Simulation summary

Compound, Case, Theory, Remark, Result
m-HfO2, "F substituting for O, charge 0, spin 1/2, on the O site with 3 Hf at a mean 2.08 Å, about C1 symmetry, nucleus: Hf with 7 O at 2.06 to 2.28 Å, 3.27 Å from the atom with the most spin", HSE06 hybrid DFT, -, net spin within the atom's Voronoi cell 0.084 electrons; p-projected spin magnetization within the atom's PAW sphere 0.001 electrons; d-projected spin magnetization within the atom's PAW sphere 0.068 electrons
"180° polarization domain wall on the (100) plane of orthorhombic ZrO2 (space group No. 29, Pca2_1)", "with the tetragonal pattern kept and the polar layers in register, at -2% biaxial strain across the polar axis", r2SCAN+rVV10, not checked against measurements, "calculated E_gap (of a single domain, on the supercell's k-mesh) 4.37 eV; calculated E_gap (with the walls, on the supercell's k-mesh) 4.30 eV; VBM shift relative to a single domain 0.05 eV; change in conduction band minimum from the single-domain value -0.02 eV"
reaction Ru(tmm)(CO)3* → Ru(tmm)(CO)2* + CO* on Ru(10-15), tmm: trimethylenemethane, rev-vdW-DF2, an earlier saddle may be higher; it probably has a faster way to split; the saddle is mainly another motion than the bond's breaking, "d(Ru–O) at the transition state for the bond being cleaved 2.39 Å; imaginary frequency of the transition state (magnitude, rigid slab) 42 cm^-1; net charge on the adsorbate at the saddle point (Bader partitioning) -1.52 e; ΔE_ZPE‡ for the forward reaction -0.06 eV"
"aqueous conversion of [FeF2(H2O)4] (octahedral, quintet) to [FeF2(H2O)2] (tetrahedral, quintet)", balanced by liquid water, r2SCAN-D4/SMD//B3LYP-D4 with no outer waters, not checked against measurements, standard Gibbs free energy change at 25 °C 11.9 kJ/mol
water-solvated [ZrF(OH)3(H2O)2] complex, "distorted octahedral, singlet", B3LYP-D4/C-PCM with no outer waters, -, highest harmonic frequency 3844 cm^-1
"MoSi2(112) surface reaction Si2H6* → SiH3SiH2* + H* (tetragonal structure, Si-terminated slab, 16.9 at./nm² of preadsorbed Si)", 1.24 nm² cell, harmonic transition-state theory on RPBE//rev-vdW-DF2, the layer has a lower arrangement that the search missed; the surface itself rearranges; counts from the reactant's rearranged layer, log₁₀ of the surface reaction probability per collision from the gas phase at 300 °C -9.2
"otherwise clean Ge(001)-2×1, strained by −1.5% in its plane", "reaction Cl* + H* → HCl(g) (recombinative desorption) at neighbouring atoms of two dimers in one row (Ge-Cl and Ge-H), 2.48 nm² cell", r2SCAN+rVV10, -, "R(Cl-H) in the transition-state geometry, new bond 1.44 Å; TS bond length of the Ge–H bond that is cleaved 2.04 Å; TS bond length of the Ge–Cl bond that is cleaved 2.60 Å; lower bound on the imaginary frequency of the transition state 92 cm^-1"
Al/Co-terminated CoAl(110) with adsorbed Al(CH2CHCH2)Cl, -, rev-vdW-DF2, -, "Bader net charge Q_ads 0.24 e; adsorbate-induced work function change, one adsorbate per 0.91 nm² -0.12 eV; largest harmonic frequency of the adsorbed species 3050 cm^-1"
the gas-phase reaction InI3 + H2S → InI2(SH) + HI, -, ωB97M-V//PBE0-D3(BJ), not checked against measurements; the saddle lies below the separated products; the barrier from the reactants' complex may be much higher, "apparent enthalpy barrier of the single step at 298 K, relative to infinitely separated reactants 35.1 kJ/mol; single-step Gibbs energy of the transition state relative to separated reactants at 298 K and 1 bar 77 kJ/mol; single-step Gibbs energy of the transition state relative to separated reactants at 500 K and 1 bar 106 kJ/mol; single-step Gibbs energy of the transition state relative to separated reactants at 700 K and 1 bar 135 kJ/mol"
the aqueous cleavage of the Si-N bond of Si(NH2)2(OH)-N(SiH3)2 (a cluster model of silicon nitride) by HF with H3O⁺, "3 further explicit waters, etchant at 1 mol/L, its parts already together, associative path", ωB97M-V/SMD//B3LYP-D4, "this method missed its lab check; probably overstates the barrier, as another protonated group would leave first; ωB97M-V's Si-N barriers are far below those from measured etch rates", "gas-phase electronic contribution to ΔG‡ at 25 °C 45.0 kJ/mol; ΔΔG‡_solv (continuum model, 25 °C) 0.9 kJ/mol; ΔZPE term of the free-energy barrier ΔG‡ at 25 °C -7.7 kJ/mol; ΔH‡_thermal (25 °C, excl. ZPE) -5.3 kJ/mol; entropy term (-TΔS) of the free energy barrier at 25 °C 10.8 kJ/mol"
single Ni adatom on a free-standing pristine 1T-ZrS2 monolayer, -, rev-vdW-DF2 on r2SCAN+rVV10 geometries, the same calculation in r2SCAN+rVV10 missed its lab check, "binding energy at the most stable site, relative to the free atom (positive = bound) 4.71 eV; penetration transition-state energy vs. free atom -2.41 eV"
a-Al2O3 with OH coverage of 7.2 nm⁻², "surface Al atom (bonded to 4 O, and to C of the adsorbate; 1.7 Å below the adsorbate-free surface's top heavy atom) beside intact adsorbed 1,3-dimethylimidazol-2-ylidene, coverage 0.90 per nm²", r2SCAN on r2SCAN+rVV10 geometries, "one small patch, and a learned potential made the glass; the surface is metastable, as it has a lower form", "Bader atomic charge q(Al) in the electronic ground state 2.50 e; net Bader charge of the core-ionized aluminum atom, core-hole charge included 2.87 e"